near-interfacial H_i defect in the SiO2-on-4H-SiC(1-100) structure, 5.6 Å inward from interface 2 in amorphous SiO2, bonded to 1 O at q = +1 and to 1 O at q = -1, Fermi level at 4H-SiC VBM, chemical potentials from H2 molecules by HSE (remark: one site in one model; includes a wider rearrangement of the stack; its rebonding leaves an atom further out short of a bond; involves a charge that breaks a bond of the interface's own; the H stays a proton, with its electrons on the stack's own atoms; not converged with the cell's size; its depth differs with its charge; not checked against measurements) => E_form(q = -1) 1.80 eV
O vacancy in amorphous In2O3 (in cells of 150 atoms), site-averaged (10 sites, 4 In per O site), EF = CBM, vs ½O2 by HSE (remark: a learned potential made the glass; not checked against measurements) => E_form, charge state +2 1.28 eV
N adatom on Mo(110) already carrying 8.9 Cl atoms/nm², lateral cell area: 1.12 nm² by r²SCAN+rVV10//rev-vdW-DF2 (remark: the same calculation in rev-vdW-DF2 missed its lab check on clean surfaces; the layer rearranges into a higher form than its reference, and a lower one may exist) => E_form using NH3 gas and H2 gas as references -0.03 eV, weakening of adsorption relative to the clean surface (positive if weaker) 0.93 eV
SiH3SiHSiH3 adsorbate on delta-Ni2Si(100) indexed with b < a < c, Ni termination, precovered with PF3 at 2.9 nm⁻², lateral cell area: 1.05 nm² by rev-vdW-DF2 (remark: this method missed its lab check on clean surfaces; the layer rearranges into a higher form than its reference, and a lower one may exist; an adsorbate has partly split) => E_form using SiH4 gas and H2 gas as references -2.96 eV